First-principles data

## Co substituting for Al at the Σ5 (210)[001] symmetric tilt grain boundary in L12 Al3Sc, substituting for Al 2.9 Å from the boundary plane, one solute atom per 1.12 nm²
r²SCAN results
remark: not checked against measurements
segregation energy from substitutional solution in the Al3Sc bulk (negative when the solute is bound): -0.19 eV